Simulation summary

Crystal	Symmetry	Theory	ΔE(VB1–VB2) [eV]
Cu2CdI2Br2	#3	r2SCAN+rVV10	0.01
HSCl7	P-1	r2SCAN+rVV10	0.04
Hg(ClO3)(OH)	#57	r2SCAN+rVV10	0.00
HfSnSe3	#62	r2SCAN+rVV10	0.04
C11H9BrO4	#4	r2SCAN+rVV10	0.00
CsRb3Au2P2	#6	r2SCAN+rVV10	0.79
C13H9IN2O2	#2	r2SCAN+rVV10	0.00
Cs2CaZnAs2	#72	r2SCAN+rVV10	0.16
Y3InSe6	Cmc21	r2SCAN+rVV10	0.20
Mg2NbN3	Cmc21	r²SCAN	0.00
Cs2NaYSb2	#72	r2SCAN+rVV10	0.46
La8Si5ON14	#2	r²SCAN	0.01
RbPmTe2	R-3m	r2SCAN+rVV10	0.00
C26H18N4	#2	r2SCAN+rVV10	0.80
Hg3OCl4	#198	r²SCAN	0.00
SrGaF5	#15	r²SCAN	0.00